DFT results

- orthorhombic MoCo$_2$B$_4$ [Immm], r2SCAN structure, axes a < b < c: r2SCAN + Boltzmann transport with a constant mean free path (remark: this method missed its lab check) n$_H$(295 K) from the magnitude of the mean Hall coefficient 4.56 ×10²² cm⁻³, Hall mobility per nm of mean free path at 295 K 0.938 cm²/Vs
- bare ($\bar{1}$11) surface of the monoclinic polymorph of HfO$_2$, ordered monolayer of the thiol C18H38S (R-SH → RS* + H*, R = octadecyl, H* on a surface anion): BEEF-vdW on rev-vdW-DF2 geometries (remark: this kind of calculation missed its lab check; at one density or more, protons moved, so the layer isn't quite the equation's product) packing density with the lower energy per molecule (2.29 vs. 4.58) 2.29 molecules/nm²
- amorphous SiO2 with 4.1 OH per nm², reaction Mo(CO)6 → Mo(CO)5* + CO at a full inhibitor layer of bis(dimethylamino)dimethylsilane (bound by SiMe2(NMe2)2 + H* → SiC4H12N* + C2H7N; 2.1 per nm²), less one molecule per cell,, 1.45 nm² cell, gas at 10 Pa: transition-state theory on r2SCAN+rVV10 (remark: not checked against measurements; one patch of a glass that a learned potential made; the reference layer relaxed to a lower form; the slab has a lower form; with estimated vibrations) log10 of the site-normalized net reaction rate in s⁻¹ at 150 °C, with competing channels neglected -10.4, log10 of the site-normalized net reaction rate in s⁻¹ at 250 °C, with competing channels neglected -8.4, log10 of the site-normalized net reaction rate in s⁻¹ at 350 °C, with competing channels neglected -7.0
- a-Ga-Zn-O (cation ratio Ga:Zn = 1:2), Zn atom (bonded to 4 O; 3.82 Å from the defect) at an O vacancy holding one H (charge +1; as H on metal; the missing O was bonded to 2 Ga and 1 Zn; nearest metals Ga at 1.8 Å, Zn at 1.9 Å, Zn at 2.5 Å, Ga at 3.2 Å and Zn at 3.6 Å): HSE06 on r2SCAN geometries (remark: such values missed their lab check; a learned potential made the glass; includes a lasting rearrangement of the glass) C_Q (e²qQ/h) of ⁶⁷Zn -12.5 MHz
- RuAl [Pm-3m], O trapped at a vacancy of Al, O next to 2 Al and 2 Ru, one Ru atom moved from its own site to a site of Al: r²SCAN (remark: not checked against measurements; the lone vacancy reconstructs, with one Ru atom moved from its own site to a site of Al) binding energy of interstitial oxygen to the vacancy excluding ZPE (positive for attraction) 0.82 eV, vacancy trapping energy of interstitial oxygen with zero-point correction (positive when trapping is favorable) 0.84 eV
- Si(100)-(2×1) passivated with one H per dimer atom (two per dimer), etch step (*Si)SiCl3 + Cl(g) → *Si• + SiCl4(g) (Cl• breaking the last Si-Si back bond; once the site has reacted with 2 HCl), 1.18 nm² cell: r2SCAN+rVV10 (remark: this method missed its lab check on barriers; a barrierless path may exist; its electronic state is in doubt; semilocal DFT tends to lower or remove radicals' barriers; the saddle covers only a later part of the step) activation barrier relative to the initial state 0.11 eV, overall barrier including desorption (largest rise from any state to a later one) 0.34 eV
- Ta on Zr's site in free-standing monolayer 1T-ZrS2: r2SCAN+rVV10 (remark: not checked against measurements) formation energy when neutral (from bcc Ta and hcp Zr) 2.32 eV
- reaction cyclo[C(CH3)(O)CHCHCHCH]* → (MeCp)* + O* on Ru(0001): rev-vdW-DF2 (remark: this method missed its lab check) transition-state energy relative to the adsorbed reactant 0.15 eV